Relaxed structures from a DFT study of As on Ge's site next to N on O's site in GeO2 (P42/mnm)

They can include metastable forms, forms that only their symmetry keeps from distorting, and reference structures, such as a clean host or a free molecule. Many lattices were held, and may come from another functional. Learned potentials proposed many of the starting structures, and made any amorphous part.

A supercell with the defect (1 As, 27 Ge, 1 N and 55 O atoms), relaxed in r2SCAN:
84
Lattice="-4.4116 0 8.6103 -8.8233 -4.4116 0 4.4116 -8.8233 -2.8701" pbc="T T T"
O -5.246 -12.381 -1.418
Ge -2.202 -11.024 -1.442
O -3.562 -9.686 -1.436
O 0.844 -9.688 -1.445
O -0.839 -7.974 -1.427
Ge -2.177 -6.646 -1.437
Ge 2.22 -6.624 -1.428
O 0.865 -5.265 -1.428
O -5.761 -10.173 0.008
O -1.345 -10.166 -0.003
Ge -4.407 -8.826 0.002
Ge 0.011 -8.832 0.002
O -7.467 -7.479 0.003
O -3.057 -7.472 -0.003
O 1.364 -7.484 0.006
O -5.762 -5.753 -0.008
O -1.361 -5.753 -0.006
Ge -8.824 -4.412 0.006
Ge -4.414 -4.414 -0.004
Ge -0.001 -4.409 -0.004
O -3.065 -3.07 -0.009
O -1.361 -1.344 0.003
Ge -6.631 -11.016 1.443
Ge -2.208 -11.031 1.423
O -3.559 -9.68 1.441
O -5.257 -7.96 1.428
O -0.85 -7.962 1.434
Ge -6.611 -6.619 1.438
Ge -2.204 -6.613 1.436
O -7.963 -5.28 1.419
O -3.557 -5.269 1.425
O 0.84 -5.274 1.432
O -5.263 -3.551 1.423
O -0.859 -3.55 1.43
Ge -2.22 -2.208 1.434
O -5.277 -12.359 1.479
O -7.483 -11.881 2.875
O -5.779 -10.151 2.874
O -1.364 -10.177 2.865
Ge -8.824 -8.81 2.868
Ge -4.419 -8.806 2.875
Ge -0.007 -8.823 2.873
O -7.457 -7.495 2.858
O -3.055 -7.471 2.871
O -5.748 -5.767 2.858
O -1.354 -5.75 2.871
Ge -8.788 -4.448 2.888
Ge -4.419 -4.42 2.868
O -3.07 -3.075 2.869
O -7.469 -3.039 2.854
O -1.39 -1.34 2.857
Ge -6.637 -11.009 4.294
O -7.984 -9.678 4.306
O -3.56 -9.674 4.303
O -0.857 -7.965 4.309
O -9.672 -7.95 4.309
O -5.267 -7.948 4.308
Ge -6.662 -6.574 4.317
Ge -2.205 -6.612 4.308
N -7.984 -5.265 4.332
O -3.556 -5.268 4.307
O -5.271 -3.558 4.309
Ge -2.207 -2.206 4.295
O -3.561 -0.862 4.313
O -7.452 -11.898 5.725
O -5.757 -10.181 5.725
Ge -8.823 -8.816 5.746
Ge -4.411 -8.812 5.731
O -3.049 -7.476 5.747
O -1.349 -5.757 5.744
As -8.79 -4.447 5.697
Ge -4.41 -4.419 5.743
O -3.049 -3.06 5.738
O -7.445 -7.513 5.765
O -5.732 -5.778 5.766
O -10.193 -5.728 5.757
O -7.495 -3.056 5.756
O -7.978 -5.267 7.148
O -9.649 -3.577 7.112
O -9.677 -7.959 7.178
Ge -11.04 -6.62 7.184
O -5.262 -3.545 7.173
Ge -6.617 -2.193 7.182
O -3.572 -0.865 7.176

A supercell with the defect (1 As, 27 Ge, 1 N and 55 O atoms), relaxed in HSE06:
84
Lattice="-4.4116 0 8.6103 -8.8233 -4.4116 0 4.4116 -8.8233 -2.8701" pbc="T T T"
O -5.243 -12.384 -1.417
Ge -2.202 -11.024 -1.443
O -3.564 -9.683 -1.436
O 0.841 -9.686 -1.445
O -0.834 -7.976 -1.427
Ge -2.173 -6.649 -1.436
Ge 2.22 -6.624 -1.428
O 0.861 -5.263 -1.428
O -5.765 -10.175 0.008
O -1.347 -10.168 -0.003
Ge -4.407 -8.827 0.002
Ge 0.011 -8.832 0.003
O -7.463 -7.476 0.002
O -3.052 -7.47 -0.003
O 1.366 -7.481 0.007
O -5.765 -5.754 -0.009
O -1.363 -5.756 -0.005
Ge -8.824 -4.413 0.006
Ge -4.412 -4.415 -0.004
Ge -0.002 -4.408 -0.003
O -3.062 -3.068 -0.009
O -1.364 -1.348 0.002
Ge -6.631 -11.015 1.443
Ge -2.208 -11.031 1.422
O -3.564 -9.678 1.441
O -5.254 -7.962 1.428
O -0.847 -7.966 1.435
Ge -6.611 -6.62 1.437
Ge -2.203 -6.614 1.436
O -7.966 -5.278 1.418
O -3.56 -5.268 1.424
O 0.837 -5.27 1.432
O -5.259 -3.552 1.421
O -0.856 -3.552 1.43
Ge -2.221 -2.208 1.434
O -5.275 -12.359 1.481
O -7.482 -11.877 2.876
O -5.784 -10.152 2.874
O -1.368 -10.18 2.866
Ge -8.824 -8.807 2.867
Ge -4.419 -8.805 2.876
Ge -0.008 -8.823 2.874
O -7.456 -7.49 2.858
O -3.051 -7.468 2.871
O -5.752 -5.766 2.857
O -1.357 -5.752 2.871
Ge -8.788 -4.448 2.887
Ge -4.419 -4.419 2.867
O -3.067 -3.074 2.869
O -7.465 -3.035 2.854
O -1.393 -1.344 2.857
Ge -6.641 -11.005 4.294
O -7.988 -9.674 4.306
O -3.563 -9.674 4.303
O -9.669 -7.951 4.309
O -5.263 -7.95 4.308
O -0.854 -7.967 4.309
Ge -6.666 -6.568 4.317
Ge -2.205 -6.61 4.309
N -7.988 -5.261 4.332
O -3.56 -5.266 4.308
O -5.268 -3.56 4.309
Ge -2.206 -2.206 4.295
O -3.564 -0.86 4.314
O -7.451 -11.893 5.724
O -5.762 -10.183 5.724
Ge -8.822 -8.814 5.747
Ge -4.412 -8.813 5.73
O -3.045 -7.474 5.747
O -1.351 -5.758 5.745
As -8.792 -4.445 5.699
Ge -4.411 -4.419 5.744
O -3.045 -3.056 5.738
O -7.443 -7.508 5.765
O -5.735 -5.778 5.767
O -10.193 -5.729 5.756
O -7.493 -3.057 5.755
O -7.982 -5.265 7.147
O -9.645 -3.579 7.111
O -9.673 -7.96 7.179
Ge -11.04 -6.619 7.183
O -5.259 -3.547 7.173
Ge -6.618 -2.195 7.181
O -3.576 -0.862 7.175

A supercell with the defect (1 As, 27 Ge, 1 N and 55 O atoms), relaxed in PBEsol:
84
Lattice="-4.4116 0 8.6103 -8.8233 -4.4116 0 4.4116 -8.8233 -2.8701" pbc="T T T"
O -5.241 -12.376 -1.418
Ge -2.202 -11.023 -1.442
O -3.567 -9.69 -1.437
O 0.838 -9.692 -1.445
O -0.832 -7.969 -1.427
Ge -2.175 -6.647 -1.436
Ge 2.219 -6.623 -1.429
O 0.86 -5.268 -1.428
O -5.767 -10.167 0.008
O -1.349 -10.161 -0.003
Ge -4.407 -8.827 0.001
Ge 0.012 -8.831 0.003
O -7.462 -7.484 0.003
O -3.051 -7.477 -0.002
O 1.368 -7.487 0.006
O -5.767 -5.748 -0.008
O -1.366 -5.748 -0.005
Ge -8.824 -4.411 0.006
Ge -4.413 -4.414 -0.002
Ge -0.003 -4.408 -0.003
O -3.06 -3.074 -0.01
O -1.366 -1.339 0.003
Ge -6.631 -11.014 1.442
Ge -2.207 -11.03 1.422
O -3.565 -9.684 1.442
O -5.251 -7.955 1.427
O -0.844 -7.958 1.435
Ge -6.611 -6.619 1.437
Ge -2.203 -6.613 1.437
O -7.968 -5.285 1.419
O -3.561 -5.273 1.425
O 0.834 -5.278 1.432
O -5.258 -3.545 1.424
O -0.854 -3.544 1.43
Ge -2.221 -2.208 1.434
O -5.273 -12.352 1.472
O -7.478 -11.885 2.875
O -1.367 -10.171 2.865
O -5.784 -10.146 2.874
Ge -8.824 -8.808 2.867
Ge -4.419 -8.805 2.875
Ge -0.007 -8.822 2.873
O -7.45 -7.5 2.858
O -3.049 -7.475 2.871
O -5.752 -5.764 2.857
O -1.359 -5.744 2.872
Ge -8.788 -4.447 2.886
Ge -4.419 -4.419 2.868
O -3.065 -3.079 2.87
O -7.465 -3.042 2.854
O -1.396 -1.334 2.856
Ge -6.637 -11.008 4.294
O -7.99 -9.682 4.306
O -3.565 -9.679 4.303
O -0.852 -7.959 4.309
O -9.666 -7.943 4.309
O -5.262 -7.942 4.308
Ge -6.662 -6.572 4.316
Ge -2.205 -6.61 4.309
N -7.988 -5.273 4.326
O -3.561 -5.271 4.307
O -5.267 -3.554 4.309
Ge -2.207 -2.206 4.295
O -3.566 -0.866 4.314
O -7.447 -11.902 5.725
O -5.762 -10.177 5.725
Ge -8.822 -8.814 5.746
Ge -4.412 -8.812 5.731
O -3.044 -7.48 5.746
O -1.354 -5.751 5.745
As -8.79 -4.448 5.697
Ge -4.411 -4.418 5.744
O -3.045 -3.064 5.738
O -7.437 -7.518 5.764
O -5.736 -5.773 5.766
O -10.202 -5.724 5.757
O -7.487 -3.058 5.755
O -9.646 -3.569 7.118
O -9.671 -7.953 7.179
Ge -11.042 -6.621 7.184
O -7.981 -5.275 7.153
O -5.257 -3.539 7.173
Ge -6.616 -2.191 7.182
O -3.579 -0.869 7.176

A supercell with the defect (1 As, 27 Ge, 1 N and 55 O atoms), relaxed in RPBE:
84
Lattice="-4.4116 0 8.6103 -8.8233 -4.4116 0 4.4116 -8.8233 -2.8701" pbc="T T T"
O -5.24 -12.371 -1.417
Ge -2.202 -11.023 -1.442
O -3.567 -9.695 -1.437
O 0.838 -9.697 -1.445
O -0.832 -7.964 -1.426
Ge -2.176 -6.646 -1.436
Ge 2.22 -6.624 -1.428
O 0.861 -5.273 -1.428
O -5.766 -10.163 0.008
O -1.35 -10.157 -0.003
Ge -4.406 -8.827 0.001
Ge 0.013 -8.832 0.003
O -7.462 -7.489 0.003
O -3.052 -7.48 -0.002
O 1.368 -7.492 0.006
O -5.767 -5.744 -0.008
O -1.366 -5.743 -0.005
Ge -8.824 -4.411 0.006
Ge -4.414 -4.413 -0.003
Ge -0.003 -4.408 -0.003
O -3.06 -3.078 -0.01
O -1.365 -1.334 0.004
Ge -6.63 -11.015 1.442
Ge -2.208 -11.03 1.422
O -3.564 -9.689 1.442
O -5.251 -7.951 1.427
O -0.845 -7.953 1.434
Ge -6.61 -6.62 1.438
Ge -2.203 -6.613 1.437
O -7.968 -5.29 1.419
O -3.56 -5.277 1.425
O 0.834 -5.283 1.431
O -5.258 -3.541 1.424
O -0.854 -3.539 1.431
Ge -2.221 -2.208 1.434
O -5.271 -12.349 1.473
O -7.478 -11.89 2.875
O -1.367 -10.167 2.865
O -5.783 -10.142 2.873
Ge -8.823 -8.808 2.868
Ge -4.419 -8.805 2.875
Ge -0.008 -8.822 2.874
O -7.449 -7.505 2.858
O -3.05 -7.479 2.871
O -5.751 -5.759 2.858
O -1.358 -5.74 2.872
Ge -8.786 -4.449 2.888
Ge -4.419 -4.419 2.868
O -3.065 -3.083 2.87
O -7.466 -3.047 2.854
O -1.396 -1.328 2.856
Ge -6.635 -11.01 4.294
O -7.99 -9.688 4.306
O -3.565 -9.683 4.302
O -0.852 -7.955 4.309
O -9.665 -7.938 4.309
O -5.263 -7.937 4.308
Ge -6.662 -6.572 4.316
Ge -2.205 -6.61 4.309
N -7.989 -5.277 4.326
O -3.56 -5.275 4.308
O -5.269 -3.55 4.31
Ge -2.206 -2.205 4.295
O -3.567 -0.871 4.314
O -7.446 -11.908 5.725
O -5.76 -10.173 5.725
Ge -8.822 -8.814 5.746
Ge -4.413 -8.811 5.731
O -3.044 -7.485 5.746
O -1.353 -5.746 5.745
As -8.789 -4.449 5.696
Ge -4.41 -4.418 5.744
O -3.045 -3.069 5.737
O -7.436 -7.523 5.764
O -5.735 -5.769 5.766
O -10.202 -5.717 5.757
O -7.489 -3.064 5.756
O -9.646 -3.565 7.117
O -9.67 -7.948 7.178
Ge -11.042 -6.621 7.184
O -7.981 -5.279 7.152
O -5.257 -3.535 7.173
Ge -6.616 -2.191 7.182
O -3.579 -0.875 7.177
